Simulation summary

When thermal ALD of NbSi2 on Si-terminated NbSi2(10-12) from NbCp(CO)4, then SiH2I2 (doses: 10 Pa for 2 s then 100 Pa for 10 s, with 5 s purges) is calculated with a mean-field microkinetic model on optB88-vdW//rev-vdW-DF2 (worse than guessing on published processes) (remark: this model missed its lab check; the model has no sink for the precursor's carbon, so any that stays limits growth; saturation is unsure, as dense layers rebuild the surface; no growth of NbSi2, with solid SiC favoured; that may be false, as this functional puts deposition too far uphill), the net GPC (Nb, 400 °C) is 0.00 atoms/nm² and the net GPC (Si, 400 °C) is 0.00 atoms/nm².